{"formula": "amorphous La₂Si₂O₇ network", "case": "reaction Si-O + H2O → Si-OH + H-O of one molecule with one Si-O bond, one reaction site chosen for a low transition state: 1.59 Å bond, attacked Si 4-fold coordinated by O, leaving O linked to 1 Si and 2 La, making angles of 105° and 141° with the bond", "xc": "transition-state theory on r2SCAN+rVV10", "remark": "not checked against measurements; a learned potential made the glass; other bonds change too; may be several orders of magnitude too high; the search is unsure in glasses with a metal; rough, as the saddle's unstable mode wasn't resolved; the attacked bond doesn't fully break; a higher saddle may lie on the way; no tunnelling or back reaction", "log10 of the reaction rate per bond in s⁻¹ at 25 °C, in equilibrium with the gas at 1 bar": 0.0}
{"formula": "Co(CO)(ads) → Co(ads) + CO(ads) on Co(0001)", "xc": "r2SCAN+rVV10//rev-vdW-DF2", "remark": "this method puts whole depositions too far uphill", "reaction energy at infinite separation of the adsorbed species [eV]": -0.07}
{"formula": "an N dangling bond (backed by three Al) near the interface of Al2O3 on Al0.25Ga0.75N(0001)", "case": "1.1 Å into the Al0.25Ga0.75N from interface 2, the N face, (000-1), of Al0.25Ga0.75N against Al2O3, total charge 0, reaction: N• + H2 → N-H + H", "xc": "RPBE", "remark": "one path at one site in one model; the start was held apart, and is no minimum; the H2 is bound to the site; the released atom ends up bonded, not free; a doubtful saddle; no saddle lies above both ends; not checked against measurements", "forward activation energy [eV]": 0.00}
{"formula": "Au adatom on a free-standing 1H-TaS₂ monolayer with a V_S2 column vacancy (top and bottom S of the same column missing)", "case": "at the top of the penetration barrier", "xc": "rev-vdW-DF2", "atom–sheet distance, measured from the sheet's mid-plane [Å]": 0.04, "Bader partial charge of gold [e]": -0.74, "Hirshfeld spin moment of Au [μB]": 0.00, "net spin magnetization [μB]": 0, "minimum Au–Ta separation [Å]": 2.52, "structural deformation energy of the sheet [eV]": 1.34}
{"formula": "zircon-type ZrSiO₄", "case": "substitutional Br on the O site (Br_O)", "xc": "r2SCAN with HSE06 band edges", "remark": "this method missed its lab check", "maximum stable charge state [e]": 1, "lowest stable charge state [e]": -1}
{"formula": "Mo4 cluster adsorbed on the bare TiN(111) surface with Ti termination", "case": "unreacted with the surface", "xc": "r2SCAN+rVV10", "remark": "this method missed its lab check; the program warned about an electronic state; the slab's magnetism may be an artefact", "energy of the heaped or upright form less the flat-lying form [eV]": 1.35}
{"formula": "gaseous Zr(tBu)Cl3", "case": "name: (tert-butyl)trichlorozirconium", "xc": "r2SCAN-D4//ωB97X-D3(BJ)", "remark": "not checked against measurements", "VIE [eV]": 8.58, "adiabatic IE [eV]": 7.84, "vertical first electron affinity [eV]": 0.52, "adiabatic electron affinity Eea [eV]": 1.10, "anion vertical electron detachment energy (VEDE) [eV]": 1.59}
{"formula": "a shorted capacitor of polar (Pca21) HfO2 (111) between N-ended WN(0001) electrodes", "case": "6 cation planes thick, NiAs-type WN strained to fit the film, abrupt single-domain model, polarization counted from cubic fluorite, at the interface that the polarization points toward", "xc": "r2SCAN+rVV10", "remark": "not checked against measurements; the electrode is strained by up to 5.0%; an electrode reconstructed", "N_contacts/A for Hf(film)–W(electrode) [per nm²]": 22.3, "shortest distance from a film hafnium atom to an electrode tungsten atom [Å]": 3.48, "⟨d⟩ of Hf(film)–W(electrode) contacts [Å]": 3.77}
{"formula": "In-doped tetragonal (P42/nmc) Hf₀.₅Zr₀.₅O₂ with In on 18.8% of cation sites and compensating vacancies on 4.69% of O sites", "case": "relaxed lattice parameters and positions (zero stress), one Hf₁₃Zr₁₃In₆O₆₁ SQS, no configurational averaging", "xc": "HSE06 on r2SCAN+rVV10 geometries", "remark": "the same calculation in r2SCAN+rVV10 missed its lab check; the polar phase is strongly distorted; a more distorted form of the stress-free polar phase is lower; the tetragonal cell is distorted, and is tetragonal only on average; nearer to cubic than to tetragonal", "total energy relative to the ferroelectric orthorhombic phase (Pca21) [meV per formula unit]": -40.9}
{"formula": "anatase-phase TiO₂ with 1 Pb substituted for Ti and 1 O atom removed in a cell of 8 formula units", "case": "single-domain Cm phase, lowest-energy configuration sampled, clamped at its stress-free lattice, 0 K, parent anatase axes ordered a ≤ b", "xc": "DFT (LDA)", "remark": "the same calculation in r2SCAN+rVV10 missed its lab check; the anatase cell is partly reconstructed", "avg. static dielectric constant κ": 28.5, "static dielectric constant along a": 33.6, "b-axis static k value": 28.4, "static dielectric tensor component εcc": 23.6}
{"formula": "α-quartz SiO2", "sg": "P3221", "case": "Fe on Si's site, in its lowest form at each charge", "xc": "DFT-HSE06", "remark": "the supercell may bias an open shell's anisotropy; not checked against measurements", "formation enthalpy change ΔHf of the defect (q = +1, EF = E_VBM) at -1.5% hydrostatic volumetric strain [meV]": -14, "formation enthalpy change ΔHf of the defect (q = +1, EF = E_VBM) at +1.5% hydrostatic volumetric strain [meV]": 19, "change in defect formation energy at -2% biaxial strain in the (001) plane for charge state +1, with the Fermi level at the VBM [meV]": -46, "change in defect formation energy at +2% biaxial strain in the (001) plane for charge state +1, with the Fermi level at the VBM [meV]": 40, "E_form(ε = -1%) − E_form(ε = 0), uniaxial σ ∥ [100], q = +1, EF = EV, lowest-energy orientation [meV]": -15, "E_form(ε = +1%) − E_form(ε = 0), uniaxial σ ∥ [100], q = +1, EF = EV, lowest-energy orientation [meV]": 13}
{"formula": "gas-phase reaction GaH2(SMe) → GaH + MeSH", "xc": "PBE0-D3(BJ)", "absolute value of the TS imaginary frequency [1/cm]": 948, "Ga···H separation in the TS structure for the bond undergoing scission [Å]": 1.606, "Ga···S separation in the TS structure for the bond undergoing scission [Å]": 2.528, "transition-state S-H bond length (bond being formed) [Å]": 1.856}
{"formula": "F_ad on the Se-terminated surface of free-standing monolayer MoSSe (Janus 2H)", "xc": "r2SCAN+rVV10", "remark": "such values missed their lab check", "ε(1+/0) − Ev [eV]": 0.07, "Ec − ε(1+/0) [eV]": 1.60, "(+1/0) charge transition level relative to the vacuum level [eV]": -5.81, "ε(0/1-) − Ev [eV]": 0.64, "Ec − ε(0/1-) [eV]": 1.03, "(0/-1) charge transition level relative to the vacuum level [eV]": -5.24}
{"formula": "polar orthorhombic (Pca21) HfO2 with Al on 3.12% of the cation sites and Nb on 3.12% of the cation sites", "case": "stress-free, one quasi-random Hf30AlNbO64 cell, single domain, axis 1 the long one and 3 along the polarization as counted from fluorite", "xc": "DFT-HSE06", "remark": "not checked against measurements", "elastic stiffness coefficient c44 (Voigt notation) [GPa]": 94, "elastic stiffness coefficient c55 (Voigt notation) [GPa]": 83, "elastic stiffness coefficient c66 (Voigt notation) [GPa]": 126}
{"formula": "unimolecular decomposition TeHCl⁻ → H⁻ + TeCl in vacuum", "xc": "ωB97M-V//ωB97X-D3(BJ)", "remark": "not checked against measurements", "ΔE_diss(0 K) [eV]": 3.48}
{"formula": "4H-SiC", "case": "N–Cl defect pair (N_C–Cl_C), 4H polytype, charge +2, on the C site with 4 Si at 1.88 to 1.90 Å, atom: Si with 1 N at 1.78 Å, 2 C at 1.89 Å and 1 Si at 2.33 Å, 1.8 Å from the defect", "xc": "PBEsol ΔSCF on r2SCAN geometries", "remark": "such values missed their lab check; the frozen core may make Si's shifts 10 to 20% too large", "Si 2p binding energy shift with respect to the corresponding site in the pristine bulk [eV]": 0.45, "Si 2p core-level binding energy shift relative to the average over Si sites in the perfect crystal [eV]": 0.43}
{"formula": "Cu2O", "sg": "Pn-3m", "case": "Bi on Cu's site", "xc": "DFT-r2SCAN", "remark": "the spin is unsure", "local magnetic moment on the Bi atom in charge state -1, within its PAW sphere [μB]": 0.26}
{"formula": "fluorite CaF₂", "case": "Ru interstitial (Ruᵢ)", "xc": "r2SCAN with HSE06 band edges", "remark": "a lower state may be missing; a further charge may be stable; the carriers may be the host's own; a charge may not be stable", "maximum stable charge state [e]": 4}
{"formula": "gaseous [LiF]2", "case": "name: lithium fluoride dimer", "xc": "binary-encounter-Bethe (BEB) theory on Hartree-Fock orbitals with an ωB97M-V threshold", "remark": "not checked against measurements; its ionization threshold is unsure", "kiz (Maxwellian, Te = 2 eV) [m³/s]": 4.6e-17, "kiz (Maxwellian, Te = 3 eV) [m³/s]": 5.3e-16, "kiz (Maxwellian, Te = 5 eV) [m³/s]": 4.4e-15, "kiz (Maxwellian, Te = 10 eV) [m³/s]": 2.7e-14}
{"formula": "amorphous Al2O3 with 7.2 OH per nm²", "case": "reaction O-[C3H9Si]* + MoCp2H2 → O-MoH(C5H5)2* + [C3H9Si]H (MoCp2H2 = bis(cyclopentadienyl)dihydridomolybdenum) at a full inhibitor layer of (dimethylamino)trimethylsilane (bound by SiMe3(NMe2) + H* → SiC3H9* + C2H7N; 2.7 per nm²), 1.11 nm² cell", "xc": "optB88-vdW//r2SCAN+rVV10", "remark": "not checked against measurements; one patch of a glass that a learned potential made; the slab has a lower form", "reaction energy from the separated reactants to the adsorbed products [eV]": 0.75, "reaction energy from the separated reactants to the separated products [eV]": 1.27}
{"formula": "Os₂Al₃", "sg": "I4/mmm, No. 139", "xc": "PBEsol + Boltzmann transport", "remark": "the same calculation in r2SCAN missed its lab check", "electron-phonon resistivity at 295 K along [100] [uOhm cm]": 10.3, "phonon-limited electrical resistivity along c at 295 K [uOhm cm]": 41.7, "average electrical resistivity over crystal directions at 295 K, phonon scattering only [uOhm cm]": 13.7}
{"formula": "a-Si₃N₄ with 4.3 NH₂/nm² and 4.3 NH/nm²", "case": "full inhibitor layer of butylamine (bound by BuNH2 → C4H11N*), grafting density 1.7 molecules/nm², 1.16 nm² simulation cell", "xc": "r2SCAN+rVV10", "remark": "this method missed its lab check on layers' densities and losses; another form might fill its gaps; one patch of a glass that a learned potential made; sensitive to the site; the slab has a lower form", "average reaction energy per molecule [eV]": -0.84, "adsorption reaction energy of the weakest-bound molecule in the layer (negative = exothermic) [eV]": -0.66}
{"formula": "gas-phase dissociative electron attachment e⁻ + Zn(OiPr)2 → Zn(OiPr)⁻ + OiPr", "xc": "B2GP-PLYP-D3(BJ)//ωB97X-D3(BJ)", "remark": "not checked against measurements", "thermodynamic threshold energy at 0 K [eV]": 2.04}
{"formula": "hydrogenated a-SiCN containing 39 atom % H (Si₃₆N₂₂C₂₈H₅₄ supercell)", "case": "reaction Si-C + HBr → Si-Br + H-C of one molecule with one Si-C bond, at one 1.87 Å bond picked for a low product, with the attacked Si bonded to 1 H, 1 N and 2 C, and the leaving C to 4 Si at angles of 104°, 108° and 129° to the bond", "xc": "PBE0-D3(BJ) on r2SCAN+rVV10 geometries", "remark": "the same calculation in r2SCAN+rVV10 missed its lab check on reaction energies; the glass is a bond-switching model", "energy change on reaction, starting from the free gas and the gas-free glass (negative when favoured) [eV]": -1.58}